Calculated properties

α-AlF3(01-12) with one added AlF3 unit, reaction AlCl* + 2 F* → AlF2Cl(g) at the added Al atom (originally bonded to 5 F), 1.92 nm² cell by ωB97M-V//r2SCAN+rVV10 (remark: not checked against measurements) → energy required for desorption of the etch product 3.24 eV
amorphous Al2O3 with 7.2 F per nm², reaction Al(hfac)3* → Al vacancy + Al(hfac)3(g) at a top Al atom (originally bonded to 2 O and 2 F), 1.11 nm² cell by r2SCAN+rVV10 (remark: not checked against measurements; a state may be metastable; crowded by its periodic images; one patch of a glass that a learned potential made; the surface is metastable, as it has a lower form) → energy required for desorption of the etch product 1.77 eV